Within MACE-MPA-0 (machine-learned potential), ScTaGe4 [F222, No. 22] (remark: without LO-TO splitting) is found to have a top optical phonon of 283 cm⁻¹.
Within PET-OMat-S (machine-learned potential), Hg4ZnSe5 [R3m, No. 160] (remark: without LO-TO splitting) is found to have a top optical phonon of 200 cm⁻¹.
NbWReS6 [Cm, No. 8] was studied in MACE-MPA-0+D3(BJ) (machine-learned potential) (remark: without LO-TO splitting), where its top optical phonon equals 409 cm⁻¹.
Fe2VN3 [P3m1] was studied in MACE-MPA-0 (machine-learned potential) (remark: without LO-TO splitting), where its top optical phonon equals 443 cm⁻¹.
Within MACE-MPA-0+D3(BJ) (machine-learned potential), Mg2CdZnO4 [P3m1, No. 156] (remark: without LO-TO splitting) is found to have a top optical phonon of 592 cm⁻¹.
Al5P3As2 [Imm2, No. 44] was studied in PET-OMat-S (machine-learned potential) (remark: without LO-TO splitting), where its top optical phonon equals 433 cm⁻¹.
Within GGA-PBEsol, NbCoPb [F-43m, No. 216] (remark: without LO-TO splitting) is found to have a top optical phonon of 245 cm⁻¹.
Nb4CNS2 [P-3m1, No. 164] was studied in MACE-MPA-0 (machine-learned potential) (remark: without LO-TO splitting), where its top optical phonon equals 444 cm⁻¹.
IrCoSi2 [P21, No. 4] was studied in PET-OMat-S (machine-learned potential) (remark: without LO-TO splitting), where its top optical phonon equals 413 cm⁻¹.
W2MoS4Se2 [Cm, No. 8] was studied in PET-OMat-S+D3(BJ) (machine-learned potential) (remark: without LO-TO splitting), where its top optical phonon equals 428 cm⁻¹.
Within EAM (force field), CoPd2Ni2 [I4mm, No. 107] (remark: without LO-TO splitting) is found to have a top optical phonon of 266 cm⁻¹.
HfPtS4 [P2/m] was studied in MACE-MPA-0+D3(BJ) (machine-learned potential) (remark: without LO-TO splitting), where its top optical phonon equals 340 cm⁻¹.
Hf2Ti2CN3 [R-3m, No. 166] was studied in PET-MAD-S 1.6 (machine-learned potential) (remark: without LO-TO splitting), where its top optical phonon equals 600 cm⁻¹.
Within PET-OMat-S (machine-learned potential), TaMoN2 [P-3m1, No. 164] (remark: without LO-TO splitting) is found to have a top optical phonon of 550 cm⁻¹.
PdNiGe2 [P21/m, No. 11] was studied in MACE-MPA-0 (machine-learned potential) (remark: without LO-TO splitting), where its top optical phonon equals 232 cm⁻¹.
CdHgSSe [P3m1] was studied in PET-OMAD-S (machine-learned potential) (remark: without LO-TO splitting), where its top optical phonon equals 255 cm⁻¹.
LuScNi2Sb2 [R3m, No. 160] was studied in GGA-PBEsol (remark: without LO-TO splitting), where its top optical phonon equals 250 cm⁻¹.
Within GGA-PBE, CuGaAsCl [Cc, No. 9] (remark: without LO-TO splitting) is found to have a top optical phonon of 283 cm⁻¹.
Ga2Al3As5 [R3m, No. 160] was studied in PET-MAD-S 1.6+D3(BJ) (machine-learned potential) (remark: without LO-TO splitting), where its top optical phonon equals 392 cm⁻¹.
Within PET-OMAD-S (machine-learned potential), Bi3SbSeTe5 [Cm, No. 8] (remark: without LO-TO splitting) is found to have a top optical phonon of 155 cm⁻¹.
CoCu2 [Fm-3m, No. 225] was studied in MEAM (force field) (remark: without LO-TO splitting), where its top optical phonon equals 275 cm⁻¹.
YScAlN3 [P3m1, No. 156] was studied in SevenNet-0 (machine-learned potential) (remark: without LO-TO splitting), where its top optical phonon equals 669 cm⁻¹.
InGaAlAs3 [Imm2, No. 44] was studied in PET-MAD-S 1.6 (machine-learned potential) (remark: without LO-TO splitting), where its top optical phonon equals 364 cm⁻¹.
Within PET-OMAD-S (machine-learned potential), AlB3P2As2 [R3m, No. 160] (remark: without LO-TO splitting) is found to have a top optical phonon of 744 cm⁻¹.